Simulation summary

Formula; System; Theory; Surface energy per unit area [J m-2]
gamma-TiAl; (101) face; DFT (r2SCAN); 1.7